formula & space group & case & functional & remark & result \\
\hline
GaLa3MnS7 & P6_3 & selenium incorporated on the sulfur sublattice (Se_S) (site 1 of 3), 1 out of 14 & r2SCAN+rVV10 & not the ground state & net spin moment of the cell 10 μB; largest spin moment on one atom 4.407 μB \\
monoclinic yttrium niobate & - & palladium incorporated on the niobium sublattice (Pd_Nb), 1 out of 8 & r2SCAN+D3(BJ) & - & net spin moment of the cell 1 μB; largest spin moment on one atom 0.313 μB \\
F6MgMnRb2 & Fm-3m & neutral missing fluorine atom (v_F), 40-site supercell & r2SCAN+rVV10 & - & net spin moment of the cell 19 μB; largest spin moment on one atom 4.429 μB \\
KLa2O6Ta & C2/m & neutral missing potassium atom (v_K), 40-site supercell & GGA-PBEsol & - & net spin moment of the cell 0.992 μB; largest spin moment on one atom 0.121 μB \\
half-Heusler GePtTi & F-43m & iridium incorporated on the germanium sublattice (Ir_Ge), 1 out of 8 & r2SCAN+rVV10 & doubtful & net spin moment of the cell 1 μB; largest spin moment on one atom 0.560 μB \\
Ca2CrO6Ta & C2/m & neutral chromium antisite on the calcium site (Cr_Ca), 40-site supercell & GGA-PBEsol & not the ground state & net spin moment of the cell 16 μB; largest spin moment on one atom 3.135 μB \\
magnesium aluminate (MgAl2O4) & Cmcm & molybdenum incorporated on the aluminum sublattice (Mo_Al), 1 out of 12 & r2SCAN+D3(BJ) & - & net spin moment of the cell 3 μB; largest spin moment on one atom 1.827 μB \\
RbMgH2F & P4/mmm & neutral Mg vacancy, 40-atom cell & AM05 & doubtful: the moment doesn't fit the electron count, so bands are partly filled on this k-mesh & net spin moment of the cell 1.554 μB; largest spin moment on one atom 0.086 μB \\
scheelite-type strontium molybdate & - & yttrium incorporated on the molybdenum sublattice (Y_Mo), 12.5% Y-doped & r2SCAN+D3(BJ) & - & net spin moment of the cell 3 μB; largest spin moment on one atom 0.631 μB \\
HgZnC4N4Se4 & P1 & neutral N vacancy, 28-atom cell & PBEsol+SOC & - & net spin moment of the cell 0.999 μB; largest spin moment on one atom 0.322 μB; largest orbital moment on one atom, in size 0.002 μB \\
zirconium germanate (ZrGeO4) & I4_1/amd & hydrogen incorporated on the oxygen sublattice (H_O), 1 out of 24 & r²SCAN & - & net spin moment of the cell 1 μB; largest spin moment on one atom 0.128 μB \\
YWN3 & Cmcm & neutral W vacancy, 30-atom cell & TM & - & net spin moment of the cell 5.995 μB; largest spin moment on one atom 1.035 μB \\
Cl6KRb2Rh & P-3m1 & neutral hydrogen interstitial defect (H_i), 30-site supercell & r2SCAN+D3(BJ)-ATM & - & net spin moment of the cell 1 μB; largest spin moment on one atom 0.749 μB \\
TiCu8 & I4/mmm & Mn substituting for Cu (next to 10 Cu and 2 Ti), 1 in 24 & DFT-LDA & doubtful & net spin moment of the cell 1.393 μB \\
GeO2 & I-4 & Sb substituting for Ge, 1 in 12 & rMS-RPBEl & - & net spin moment of the cell 1 μB; largest spin moment on one atom 0.222 μB \\
CoK5O2Se & P4/mmm & antimony incorporated on the selenium sublattice (Sb_Se), 1 out of 4 & r2SCAN+rVV10 & - & net spin moment of the cell 9 μB; largest spin moment on one atom 1.910 μB \\